Simulation summary

r²SCAN run on La2NiSi3 (space group Fmmm) finished: calculated electronic band gap = 0.00 eV
r2SCAN+U run on RbNiAsF6 (space group P3) finished: dNN(As–F) = 1.91 Å, dNN(Ni–F) = 1.94 Å, dNN(Rb–F) = 2.73 Å
r2SCAN+rVV10 run on Tl2MnPa2S6 (space group C2/m) finished: electron m* (∥ b) = 2.8 m0, electron effective mass m* along a direction tilted 17° from the reciprocal axis a* = 3.3 m0, electron effective mass me* at 17° from c = 6.4 m0
r²SCAN run on Ti4C2AsS (space group P-6m2) finished: ⟨q_Bader⟩(Ti) = 1.63 e, ⟨q_Bader⟩(C) = -2.02 e, ⟨q_Bader⟩(As) = -1.19 e, ⟨q_Bader⟩(S) = -1.30 e
r²SCAN run on Cu2AuGe4 (space group C2/m) finished: mean atoms-in-molecules (AIM) basin volume for Cu = 12.8 Å^3, mean atoms-in-molecules (AIM) basin volume for Au = 22.1 Å^3, mean atoms-in-molecules (AIM) basin volume for Ge = 18.0 Å^3
r²SCAN run on Ca6PdAu5 (space group Cmmm) finished: reflectance trough wavelength = 600 nm, dip reflectance = 52 %
r²SCAN run on Pt2Sn (space group I4/mmm) finished: Im ε_inter at ħω = 3 eV = 11, Im ε_inter at ħω = 5 eV = 6.0
r2SCAN shifted to the HSE06 gap run on Rb2Mg3NbF12 (space group R-3m) finished: zero-frequency electronic refractive index = 1.42, high-frequency dielectric constant = 2.01, RI at 589 nm = 1.43, optical birefringence (λ → ∞) = 0.001, Δn(589 nm) = 0.001, direct-transition absorption onset at α = 1 × 10⁴ cm⁻¹ = 6.63 eV
r²SCAN run on Pr3Si2O8Cl (space group C2/c) finished: me* (DOS) = 1.2 m0, effective density of states at the conduction band edge at 300 K = 3.3e+19 cm⁻³, CB1–CB2 separation = 0.15 eV, hole eff. mass = 4.5 m0, mdh* = 7.4 m0, effective density of states in the valence band at 300 K = 5.1e+20 cm⁻³
HSE run on TlCuIrBr6 (space group C2) finished: calculated Eg^dir = 1.30 eV
r2SCAN+rVV10 run on CsAuThTe3 (space group Cmcm) finished: Th NQCC (absolute value) = 643 MHz, highest pure quadrupole resonance frequency of thorium = 187 MHz
r²SCAN run on Sr2Pd4SnSb3 (space group P-4m2) finished: dNN(Pd–Sb) = 2.65 Å, dNN(Pd–Sn) = 2.71 Å, dNN(Sr–Sb) = 3.50 Å
r²SCAN run on PbCu2O2 (space group C2/c) finished: me* (DOS) = 0.44 m0, effective density of states at the conduction band edge at 300 K = 7.2e+18 cm⁻³, CB1–CB2 separation = 0.89 eV, hole eff. mass = 2.3 m0, mdh* = 8.0 m0, effective density of states in the valence band at 300 K = 5.6e+20 cm⁻³
r2SCAN+U run on NbVO4 (space group C2221) finished: energy above the ground-state hull = 62 meV/atom, density = 4.70 g/cm3
r²SCAN run on Lu3Pd4 (space group R-3) finished: lutetium 5d density of states at the Fermi energy per eV per lutetium atom = 0.45, lutetium 4f density of states at the Fermi energy per eV per lutetium atom = 0.001, palladium 4d density of states at the Fermi energy per eV per palladium atom = 0.092
r2SCAN+rVV10 run on Ba2Sn2Sb2As (space group C2/m) finished: centre of gravity of the occupied As 4p states with respect to the Fermi energy = -1.79 eV